Within harmonic transition-state theory on rev-vdW-DF2, the reaction Ru(EtCp)(dmpd)* + O* → Ru(CH3C(CH)CHC(CH2)CH3)(EtCp)* + OH* on Ru(0001) precovered with 5.0 O per nm² (1.59 nm² cell, dmpd: 2,4-dimethylpentadienyl) (remark: this method missed its lab check on clean surfaces' barriers; may be too fast, as any rise to the separated fragments isn't counted) is found to have a log10(kf/s⁻¹) at 200 °C, per site at unit coverages of 1.5, a log10(kf/s⁻¹) at 300 °C, per site at unit coverages of 3.5 and a log10(kf/s⁻¹) at 400 °C, per site at unit coverages of 4.9.